Calculated properties

Formula  System  Functional  Remark  Decadic logarithm of the barrier-crossing rate constant in s⁻¹ from the adsorbed state at 25 °C  Decadic logarithm of the barrier-crossing rate constant in s⁻¹ from the adsorbed state at 250 °C  Decadic logarithm of the barrier-crossing rate constant in s⁻¹ from the adsorbed state at 600 °C
α-quartz SiO2(10-10) with 7.6 vicinal silanols per nm²  etch step (*O)2Si(OH)2 + H2O(g) + H2O(g) → (*O)Si(OH)3 + *OH + H2O(g) (H2O breaking the Si-O back bond, with a second H2O as the proton's relay; once the site has reacted with 1 H2O), 1.31 nm² cell  transition-state theory on HSE06-D3(BJ)//r2SCAN+rVV10 with a CCSD(T) cluster correction  r2SCAN+rVV10 missed its lab check on barriers; a higher saddle may lie on the way  -20.7  -7.2  0.0